At the HSE06 level, a (100)-oriented Al3Ga2O8 surface [C2/m, No. 12] (13.5 Å film) (remark: doubtful: it includes the strain energy of another functional's geometry) shows a surface energy of 1.06 J/m2.
At the SOGGA level, a W_Mo center (site 2 of 4) in Mo15Ta [Pm-3m, No. 221] (1 in 30) shows a density of states within about 0.4 eV of the Fermi level of 0.604 states/eV per atom.
According to HSE06, a (100)-oriented BaRbBr3 surface [Pmmn, No. 59] (9.8 Å film) has a mean distance to the nearest neighbour of 3.189 Å, a distance between the film's outermost nuclei of 8.939 Å and a shortest distance between two atoms of 3.119 Å.
At the HSE06 level, a (101)-oriented CuScOS surface [P4/nmm, No. 129] (13.2 Å film) shows a calculated smallest direct gap of 2.617 eV.